Simulation summary

With r2SCAN+rVV10, we obtain for a shorted capacitor of wurtzite Al0.75Y0.25N (0001) between Zr-ended ZrB2(0001) electrodes (8 cation planes thick, ordered alloy with zigzag chains of the rarer cation, AlB2-type ZrB2 strained to fit the film, abrupt single-domain model) (remark: not checked against measurements) a lower principal epitaxial strain of the electrode on the film (tensile positive) of 1.6 % and an upper principal value of the electrode's lattice-mismatch strain when fitted to the film (positive if stretched) of 5.6 %.
Calculations on a short-circuited TiC(111)/HfO2(001)/TiC(111) capacitor with a polar Pca2_1 film and C-terminated electrodes (8 cation planes thick, rock-salt TiC strained to fit the film, single domain, polarization counted from cubic fluorite) with r2SCAN+rVV10 (remark: not checked against measurements) yield a lower principal epitaxial strain of the electrode on the film (tensile positive) of -1.5 % and an upper principal value of the electrode's lattice-mismatch strain when fitted to the film (positive if stretched) of -1.3 %.